Calculated properties

crystal; system; theory; remark; result
interstitial hydrogen near the interface between amorphous Al2O3 and the underlying amorphous SiO2; within amorphous SiO2, 0.7 Å off interface 1, attached to 1 O in charge state q = +1, to 2 Al in charge state q = -1; HISS; "one site in one model; its depth differs with its charge; the same calculation in HSE06 missed its lab check"; defect effective U parameter centered on charge state 0 -3.21 eV
amorphous ternary oxide containing indium and gallium in a mole ratio of 3 to 1; "O atom (bonded to 3 In; 2.49 Å from the defect) at an O vacancy holding two H (charge 0; as two H on metals; the missing O was bonded to 3 In and 1 Ga; nearest metals Ga at 2.1 Å, In at 2.2 Å, In at 2.2 Å, In at 2.3 Å and In at 3.6 Å)"; r2SCAN; "such values missed their lab check; a learned potential made the glass"; "¹⁷O quadrupolar coupling constant C_Q 4.50 MHz; electric field gradient asymmetry parameter 0.81"